First-principles data

## surface reaction CH2CC* → CHCC* + H* on the Si-terminated PtSi(011) surface (axes b < a < c)
rev-vdW-DF2 results
remark: the barrier may be too low, as DFT didn't follow the whole path
dTS(C-H), breaking bond: 1.81 Å
imaginary frequency of the transition state (magnitude, rigid slab): 398 cm^-1
Q_ads^TS (Bader, net): -1.56 e
E_ZPE(TS) − E_ZPE(IS): -0.18 eV

## CH3CH2CH(ads) → CH3CH2C(ads) + H(ads) on the Ni(111) surface
rev-vdW-DF2 results
remark: the saddle is mainly another motion than the bond's breaking
dTS(C-H), breaking bond: 1.27 Å
imaginary frequency of the transition state (magnitude, rigid slab): 100 cm^-1
Q_ads^TS (Bader, net): -0.31 e
E_ZPE(TS) − E_ZPE(IS): -0.09 eV

## the reaction Ni(acac)2* → Ni(CH3C(O)CC(CH3)O)(acac)* + H* on Al/Ni-terminated NiAl(110) precovered with 1.2 acac per nm², 1.64 nm² cell, acac: acetylacetonate
rev-vdW-DF2 results
dTS(C-H), breaking bond: 1.87 Å
imaginary frequency of the transition state (magnitude, rigid slab): 675 cm^-1
Q_ads^TS (Bader, net): -1.60 e
E_ZPE(TS) − E_ZPE(IS): -0.14 eV

## CH3COH(ads) → CH2COH(ads) + H(ads) on the Rh(111) surface
rev-vdW-DF2 results
dTS(C-H), breaking bond: 1.53 Å
imaginary frequency of the transition state (magnitude, rigid slab): 853 cm^-1
Q_ads^TS (Bader, net): -0.05 e
E_ZPE(TS) − E_ZPE(IS): -0.15 eV

## the reaction C2H5* → CH3CH* + H* on Ru(10-15)
rev-vdW-DF2 results
dTS(C-H), breaking bond: 1.61 Å
imaginary frequency of the transition state (magnitude, rigid slab): 826 cm^-1
Q_ads^TS (Bader, net): -0.30 e
E_ZPE(TS) − E_ZPE(IS): -0.10 eV

## loss of one H atom from adsorbed C2H4 to the surface, forming CH2CH* and H*, on Si-terminated MoSi2(112) in the tetragonal phase
rev-vdW-DF2 results
remark: the surface itself rearranges
dTS(C-H), breaking bond: 1.77 Å
imaginary frequency of the transition state (magnitude, rigid slab): 667 cm^-1
Q_ads^TS (Bader, net): -1.71 e
E_ZPE(TS) − E_ZPE(IS): -0.17 eV

## the reaction CH3C(O)O* → CH2C(O)O* + H* on Ir(211)
rev-vdW-DF2 results
dTS(C-H), breaking bond: 1.40 Å
imaginary frequency of the transition state (magnitude, rigid slab): 573 cm^-1
Q_ads^TS (Bader, net): -0.59 e
E_ZPE(TS) − E_ZPE(IS): -0.15 eV

## the reaction CH3N* → CH2N* + H* on N/Ti-terminated TiN(100)
rev-vdW-DF2 results
dTS(C-H), breaking bond: 1.95 Å
imaginary frequency of the transition state (magnitude, rigid slab): 286 cm^-1
Q_ads^TS (Bader, net): -0.93 e
E_ZPE(TS) − E_ZPE(IS): -0.18 eV